Calculated properties

LAK on r²SCAN geometries run on amorphous InGaZnO4 of low density (5.24 g/cm³), O atom (bonded to 1 In, 1 Ga and 1 Zn; 2.94 Å from the defect) at an O vacancy holding one H (charge +1; as H on metal; the missing O was bonded to 1 In, 1 Ga and 1 Zn; nearest metals Zn at 1.9 Å, In at 2.2 Å, Zn at 2.7 Å, Ga at 2.9 Å and In at 3.2 Å) (remark: such values missed their lab check; a learned potential made the glass) finished: ¹⁷O quadrupole coupling constant (C_Q) = 5.28 MHz